DFT results

[transition-state theory on ωB97M-V//r2SCAN+rVV10] amorphous SiO2 surface bearing 4.1 OH groups per nm², reaction O-H* + HfCl4 → O-HfCl3* + HCl at a full inhibitor layer of butyltrihydroxysilane (bound by Si(nBu)(OH)3 + H* → SiC4H11O2* + H2O; 2.8 per nm²), 10 Pa gas pressure, 1.45 nm² cell (remark: not checked against measurements; one patch of a glass that a learned potential made; the slab has a lower form; with estimated vibrations): log10 of the site-normalised net rate (s⁻¹) at 150 °C, parallel reactions not considered = -3.9, log10 of the site-normalised net rate (s⁻¹) at 250 °C, parallel reactions not considered = -0.7, log10 of the site-normalised net rate (s⁻¹) at 350 °C, parallel reactions not considered = 1.4
[transition-state theory on optB88-vdW//r2SCAN+rVV10] Cu2O(100) with 5.6 bridging OH per nm² (a model of copper's native oxide), reaction CoCp2 → C10H9Co* + H* (by C-H scission; CoCp2 = bis(cyclopentadienyl)cobalt), 1.43 nm² cell, gas at 10 Pa (remark: r2SCAN+rVV10 missed its lab check on sticking probabilities; a by-product's leaving isn't counted; a higher saddle may lie on the way; the product can fall back, so it assumes a further step that takes 1 s; with estimated vibrations): log10 of the site-normalised net rate (s⁻¹) at 150 °C, parallel reactions not considered = -6.6, log10 of the site-normalised net rate (s⁻¹) at 250 °C, parallel reactions not considered = -6.5, log10 of the site-normalised net rate (s⁻¹) at 350 °C, parallel reactions not considered = -7.6, log10 of the site-normalised net rate (s⁻¹) at 450 °C, parallel reactions not considered = -8.5
[transition-state theory on rev-vdW-DF2//r2SCAN+rVV10] bare Cu(111) surface, reaction [C2H5O]* + Hf(NEtMe)4 → NEtMe* + [C2H5O]Hf(NEtMe)3 (Hf(NEtMe)4 = tetrakis(ethylmethylamido)hafnium) at a full inhibitor layer of ethanol (bound by EtOH → C2H5O* + ½ H2; 4.7 per nm²), 10 Pa gas pressure, 1.48 nm² cell (remark: not checked against measurements; a surface atom is drawn up, over an unknown barrier; from a constrained structure, not a true saddle; with estimated vibrations): log10 of the site-normalised net rate (s⁻¹) at 150 °C, parallel reactions not considered = -9.5, log10 of the site-normalised net rate (s⁻¹) at 250 °C, parallel reactions not considered = -8.5, log10 of the site-normalised net rate (s⁻¹) at 350 °C, parallel reactions not considered = -7.8
[transition-state theory on HSE06-D3(BJ)//r2SCAN+rVV10] bare amorphous HfO2, reaction Hf(NMe2)4 → Hf(NMe2)3* + NMe2* (Hf(NMe2)4 = tetrakis(dimethylamido)hafnium), 1.19 nm² cell, gas at 10 Pa (remark: r2SCAN+rVV10 missed its lab check on sticking probabilities; one patch of a glass that a learned potential made; other bonds change too; the adsorbed molecule has a nearly broken bond): log10 of the site-normalised net rate (s⁻¹) at 150 °C, parallel reactions not considered = 4.1, log10 of the site-normalised net rate (s⁻¹) at 250 °C, parallel reactions not considered = 4.1, log10 of the site-normalised net rate (s⁻¹) at 350 °C, parallel reactions not considered = 4.0, log10 of the site-normalised net rate (s⁻¹) at 450 °C, parallel reactions not considered = 4.0
[transition-state theory on ωB97M-V//r2SCAN+rVV10] amorphous Ta2O5 surface bearing 4.7 OH groups per nm², reaction O-[C3H9Si]* + Hf(NMe2)4 → O-Hf(NMe2)3* + [C3H9Si]NMe2 (Hf(NMe2)4 = tetrakis(dimethylamido)hafnium) at a full inhibitor layer of (dimethylamino)trimethylsilane (bound by SiMe3(NMe2) + H* → SiC3H9* + C2H7N; 3.9 per nm²), less one molecule per cell,, 10 Pa gas pressure, 1.27 nm² cell (remark: not checked against measurements; from a constrained structure, not a true saddle; one patch of a glass that a learned potential made; the slab has a lower form; with estimated vibrations): log10 of the site-normalised net rate (s⁻¹) at 150 °C, parallel reactions not considered = -19.0, log10 of the site-normalised net rate (s⁻¹) at 250 °C, parallel reactions not considered = -16.4, log10 of the site-normalised net rate (s⁻¹) at 350 °C, parallel reactions not considered = -14.7
[transition-state theory on r2SCAN+rVV10] amorphous TiO2 surface bearing 4.1 OH groups per nm², reaction O-H* + Ru(EtCp)(NC4H4) → O-Ru(EtCp)* + pyrrole (Ru(EtCp)(NC4H4) = (ethylcyclopentadienyl)(pyrrolyl)ruthenium), 10 Pa gas pressure, 1.46 nm² cell (remark: this method missed its lab check on sticking probabilities; one patch of a glass that a learned potential made; with estimated vibrations): log10 of the site-normalised net rate (s⁻¹) at 150 °C, parallel reactions not considered = 0.9, log10 of the site-normalised net rate (s⁻¹) at 250 °C, parallel reactions not considered = 3.2, log10 of the site-normalised net rate (s⁻¹) at 350 °C, parallel reactions not considered = 3.3, log10 of the site-normalised net rate (s⁻¹) at 450 °C, parallel reactions not considered = 2.7
[transition-state theory on r2SCAN+rVV10] bare W(110) surface, reaction Mo(MeCp)(CO)2(NO) → O* + C8H7MoNO2* (Mo(MeCp)(CO)2(NO) = dicarbonyl(methylcyclopentadienyl)(nitrosyl)molybdenum) at a full inhibitor layer of acetic acid (bound by AcOH → C2H3O2* + ½ H2; 7.4 per nm²), 10 Pa gas pressure, 1.48 nm² cell (remark: not checked against measurements; from a constrained structure, not a true saddle; the final products' energy is unknown; the inhibitors move aside, over an unknown barrier; with estimated vibrations): log10 of the site-normalised net rate (s⁻¹) at 150 °C, parallel reactions not considered = -48.9, log10 of the site-normalised net rate (s⁻¹) at 250 °C, parallel reactions not considered = -40.6, log10 of the site-normalised net rate (s⁻¹) at 350 °C, parallel reactions not considered = -34.9
[transition-state theory on rev-vdW-DF2//r2SCAN+rVV10] amorphous Si3N4 film surface with NH2 and NH site densities of 4.3 and 4.3 nm⁻², respectively, reaction N-H* + Ru(tmm)(CO)3 → N-Ru(CO)3(tmm·H)* (Ru(tmm)(CO)3 = tricarbonyl(trimethylenemethane)ruthenium) at a full inhibitor layer of CF3COOH (bound by CF3COOH + NH2* → C2O2F3* + NH3; 3.4 per nm²), 10 Pa gas pressure, 1.16 nm² cell (remark: not checked against measurements; from a constrained structure, not a true saddle; its edge-sharing tetrahedra may be unusually reactive; one patch of a glass that a learned potential made; the product can fall back, so it assumes a further step that takes 1 s; the slab has a lower form; the true top may be higher; with estimated vibrations): log10 of the site-normalised net rate (s⁻¹) at 150 °C, parallel reactions not considered = -25.6, log10 of the site-normalised net rate (s⁻¹) at 250 °C, parallel reactions not considered = -23.3, log10 of the site-normalised net rate (s⁻¹) at 350 °C, parallel reactions not considered = -21.7
[transition-state theory on HSE06-D3(BJ)//r2SCAN+rVV10] amorphous Al2O3 surface bearing 7.2 OH groups per nm², reaction O-H* + MoCl5 → O-MoCl4* + HCl at a full inhibitor layer of acetylacetone (enol) (bound by Hacac + OH* → C5H7O2* + H2O; 3.6 per nm²), 10 Pa gas pressure, 1.11 nm² cell (remark: not checked against measurements; a surface atom is drawn up, over an unknown barrier; an unconfirmed saddle; one patch of a glass that a learned potential made; the adsorbed precursor is ionized, so this holds only at about one per cell; the slab has a lower form; with estimated vibrations): log10 of the site-normalised net rate (s⁻¹) at 250 °C, parallel reactions not considered = -13.4, log10 of the site-normalised net rate (s⁻¹) at 400 °C, parallel reactions not considered = -11.0, log10 of the site-normalised net rate (s⁻¹) at 550 °C, parallel reactions not considered = -9.4
[transition-state theory on rev-vdW-DF2//r2SCAN+rVV10] bare TiN(100), reaction Ru(EtCp)(dmpd) → Ru(EtCp)* + dmpd* (Ru(EtCp)(dmpd) = (2,4-dimethylpentadienyl)(ethylcyclopentadienyl)ruthenium) at a full inhibitor layer of bis(dimethylamino)dimethylsilane (bound by SiMe2(NMe2)2 → SiC4H12N* + C2H6N*; 1.1 per nm²), less one molecule per cell,, 1.78 nm² cell, gas at 10 Pa (remark: not checked against measurements; from a constrained structure, not a true saddle; its electronic state is in doubt; with estimated vibrations): log10 of the site-normalised net rate (s⁻¹) at 150 °C, parallel reactions not considered = -19.8, log10 of the site-normalised net rate (s⁻¹) at 250 °C, parallel reactions not considered = -16.3, log10 of the site-normalised net rate (s⁻¹) at 350 °C, parallel reactions not considered = -13.9
[transition-state theory on rev-vdW-DF2//r2SCAN+rVV10] bare Mo(110) surface, reaction Mo(NMe2)4 → C8H23MoN4* + H* (by C-H scission; Mo(NMe2)4 = tetrakis(dimethylamido)molybdenum) at a full inhibitor layer of butanethiol (bound by BuSH → C4H9S* + ½ H2; 5.9 per nm²), less one molecule per cell,, 10 Pa gas pressure, 1.54 nm² cell (remark: not checked against measurements; a higher saddle may lie on the way; a product has no bond to the surface, and might desorb; an unconfirmed saddle; its electronic state is in doubt; with estimated vibrations): log10 of the site-normalised net rate (s⁻¹) at 150 °C, parallel reactions not considered = -41.8, log10 of the site-normalised net rate (s⁻¹) at 250 °C, parallel reactions not considered = -34.9, log10 of the site-normalised net rate (s⁻¹) at 350 °C, parallel reactions not considered = -30.1
[transition-state theory on rev-vdW-DF2//r2SCAN+rVV10] amorphous MoO3 with an OH density of 4.1 nm⁻², as a model of native Mo oxide, reaction C6H11O* + H* → C6H12O at a full inhibitor layer of 3-hexyne (bound by hexyne + H* → C6H11*; 2.7 per nm²), 1.46 nm² periodic slab model (remark: r2SCAN+rVV10 missed its lab check on layers' densities and losses; one patch of a glass that a learned potential made; the loss may only thin the layer; the reference surface relaxed to a lower form): log10 of the site-normalised net rate (s⁻¹) at 150 °C, parallel reactions not considered = -9.4, log10 of the site-normalised net rate (s⁻¹) at 250 °C, parallel reactions not considered = -3.9, log10 of the site-normalised net rate (s⁻¹) at 350 °C, parallel reactions not considered = -0.3, log10 of the site-normalised net rate (s⁻¹) at 450 °C, parallel reactions not considered = 2.3